1. reaction NiCp(NO)* → Ni(cyclo[CCHCHCHCH])(NO)* + H* on Ni-terminated δ-Ni2Si(100) (axes b < a < c) precovered with 5.7 CH3 per nm², surface cell area 1.05 nm²: rev-vdW-DF2 (remark: the layer rearranges into a higher form than its reference, and a lower one may exist) C-H distance in the transition state (breaking bond) 1.90 Å, magnitude of the transition state's imaginary frequency (rigid slab) 725 cm-1, net Bader charge on the adsorbate in the transition state -0.57 e, zero-point correction to the forward barrier -0.20 eV
2. InN in No. 186, B4 structure, tensile axis ∥ [0001], uniaxial stress state: r2SCAN transverse strain (along [2-1-10], at 20% tensile strain) -1.8 %
3. a free-standing (001) film of 6 cation layers cut from tetragonal (P42/nmc) Hf0.5Zr0.5O2, indexed on a 3.6 × 3.6 × 5.2 Å cell, Hf and Zr in alternate planes, with 1 × (O replaced by 2 Cl) on each face per 26 Å² cell: LDA on r²SCAN+rVV10 geometries (remark: not checked against measurements; it may have no barrier to the lower form; only metastable) surface energy (mean of both faces, relative to the crystal and free HCl and H2O at 0 K) 1.13 J/m², energy relative to the bulk monoclinic (P21/c) phase and free HCl and H2O at 0 K 386.4 meV per cation
4. intermediate species in the vapor-phase ligand exchange of Co(CH₂CHCH₂)(CO)₃ with AlH(CH₃)₂ producing CoH(CO)₃ and Al(CH₂CHCH₂)(CH₃)₂, off-path singlet with both the original and the newly formed bonds: ωB97M-V//ωB97X-D3(BJ) (ωB97X-V for some structures) (remark: not checked against measurements) enthalpy at 298 K relative to the separated reactants -52.7 kJ/mol
5. a free-standing (111) film of 5 cation layers cut from cubic (fluorite, Fm-3m) CeO2, with 3 × (O replaced by NH) on each face per 51 Å² cell: one-shot HSE06 on r²SCAN+rVV10 orbitals and geometries (remark: not checked against measurements; sensitive to the arrangement of H; the k-mesh can miss a band edge) ionisation energy (mean of both faces) 5.63 eV
6. OH/H₂O-terminated GaN(0001) (3:1 ratio, all surface Ga atoms capped), band of the Ga-O stretch of OH2 bonded to Ga (mixed with the torsion of OH bonded to Ga; 4 modes per cell), cell area 1.0 nm²: r²SCAN+rVV10 (remark: not checked against measurements; the slab has an unscreened polarization field) infrared intensity (per cell, field normal to the surface) 17 km/mol
7. amorphous In-Ga-Zn-O (In:Ga:Zn = 5:1:6), O atom (neighbours Zn at 1.96 Å (which has 4 O), In at 2.13 Å (5 O), In at 2.17 Å (6 O), In at 2.22 Å (5 O)), no defects, quench #7, broadening = 1 eV, energy calibrated to expt. ZnO peak: r²SCAN with a full core hole (remark: not checked against measurements; a learned potential made the glass) peak cross-section of the O K-edge absorption (1st of 4 peaks) 1.28 Mb, peak cross-section of the O K-edge absorption (2nd of 4 peaks) 0.61 Mb, peak cross-section of the O K-edge absorption (3rd of 4 peaks) 0.57 Mb, peak cross-section of the O K-edge absorption (4th of 4 peaks) 0.42 Mb
8. reaction H2O* + O* → 2 OH* on Ru/Si-terminated CsCl-type RuSi(110) precovered with 14.4 Si per nm², surface cell area 0.97 nm²: harmonic transition-state theory on RPBE//rev-vdW-DF2 (remark: the surface itself rearranges) log10 of the forward rate constant in s⁻¹ (200 °C, per site at unit coverages) 3.9, log10 of the forward rate constant in s⁻¹ (300 °C, per site at unit coverages) 4.9, log10 of the forward rate constant in s⁻¹ (400 °C, per site at unit coverages) 5.5
9. AlN(10-10) slab whose top Al atoms each carry one OH and whose top N atoms each carry one H, reaction O-H* + ZnEt2 → O-ZnEt* + C2H6 (first ligand exchange), 0.93 nm² supercell: rev-vdW-DF2//r²SCAN+rVV10 (remark: not checked against measurements) adsorption energy before reaction (negative if bound) -0.69 eV, reaction energy (from the separated reactants to the separated products) -1.30 eV, reaction energy (from the separated reactants to the adsorbed products, before desorption) -1.55 eV, desorption energy of the gaseous product 0.25 eV
10. bixbyite Y₂O₃, substitutional Bi impurity at the Y site (Bi_Y), at the Y site with 6 O neighbors (average distance 2.28 Å), spin moment 0 μB in the -2 charge state and 1 μB in the -3 charge state, with the -3 charge state in a metastable structure: r2SCAN (remark: one charge is never the lowest (negative U); one charge would lose its carrier to a band; such energies were too low in their lab check) vertical photoionization energy (electron release from charge -3) 1.23 eV
11. reaction Rh(hfac)(CO)2* + H* → Rh(CO)2* + Hhfac* on Rh(211), Hhfac: hexafluoroacetylacetone (enol), hfac: hexafluoroacetylacetonate: RPBE//rev-vdW-DF2 (remark: only an estimate, as no saddle converged) activation barrier from the separately adsorbed reactants 0.94 eV
12. amorphous ternary oxide containing gallium and zinc in a mole ratio of 1 to 5, Ga atom (bonded to 4 O; 1.84 Å from the defect) at an O vacancy (charge +2; the missing O was bonded to 1 Ga and 2 Zn; nearest metals Ga at 1.8 Å, Zn at 2.1 Å, Zn at 2.5 Å, Zn at 3.2 Å and Zn at 3.6 Å): LAK on r²SCAN geometries (remark: such values missed their lab check; a learned potential made the glass) quadrupole coupling C_Q of ⁷¹Ga 19.5 MHz